First-principles data

Meep, on r²SCAN predicts that Mg3Zn2Ga3 (Cmcm) has a wire-grid polarizer extinction ratio at 365 nm of 30.2 dB and a wire-grid polarizer transmittance at 365 nm of 79 %.
r²SCAN+rVV10 predicts that Cs2SiS3 (No. 12) has a G-modulus of 8 GPa and an E of 22 GPa.
r²SCANh predicts that InCu2Se3 (No. 9) has a calculated band gap of 0.00 eV.
r²SCAN, Reuss's bound at 300 K predicts that ZnNi2Si2 (No. 164) has a r2SCAN Reuss-averaged bulk modulus at room temperature of 157.7 GPa.
linear response in r²SCAN predicts that TiZnAl2 (P4/mmm) has an electron-phonon interaction constant λ of 0.15.
r²SCAN+rVV10 gives Tm2S3 (Pnma) an enthalpy of formation of -2.42 eV atom⁻¹.
Boltzmann equation in PET-MAD, on a structure that the potential relaxed and DFT didn't predicts that ordered CdTe0.8S0.2 (No. 82) (temperature: 300) has a relative coherence contribution to the lattice thermal conductivity at room temperature (BTE, machine-learned potential) of 2.76 %, a fractional four-phonon scattering rate Γ_4/Γ_tot of heat-carrying phonons at room temperature from the Boltzmann transport equation (BTE) using an ML interatomic potential of 22.5 %, a phonon mean free path at which the normalized cumulative κ_L reaches 0.5 (BTE with an MLFF, T = 300 K) of 197.3 nm, a lattice contribution to the a-axis thermal conductivity at room temperature (MLFF + BTE) of 4.09 W/mK, a lattice thermal conductivity κ_b at room temperature from BTE calculations with an ML potential of 4.09 W/mK and a phonon thermal conductivity along the c axis at room temperature from the BTE with an ML potential of 3.45 W/mK.
DFT-HSE06 gives MgHfO3 (magnesium hafnate) (No. 161) a calculated smallest valence-to-conduction band separation at the same k-point of 6.94 eV and a calculated E_g^SOC of 6.90 eV.
DFT-r2SCAN gives zirconium sulfocarbide MAX phase (No. 194) a λ⟨ω²⟩ (r2SCAN, with any SOC correction) of 241 meV², an ω_log (r2SCAN, with any SOC correction) of 30.5 meV and a depairing current density J_d of the defect-free crystal of 0.00 MA/cm².
DFT-HSE06 predicts that Ba2CN2F2 (No. 164) has a calculated band gap of 4.70 eV.
r²SCAN+rVV10 gives ZnYPO (No. 166) an atomic volume of 16.3 Å³/atom.
r²SCANh, of the electrons alone, at long wavelengths gives ordered Mg0.25Zn0.75Te (No. 121) a Δn of 0.001 and an optical index n of 2.577.